Simulation summary

| crystal | symmetry | lab value | functional | computed energy gap [eV] |
|---|---|---|---|---|
| Bi2O3 (bismuth oxide) | R3m, rhombohedral | Bi2O3 (α, monoclinic, P21/c): band gap = 2.8 eV | HSEsol | 3.2 |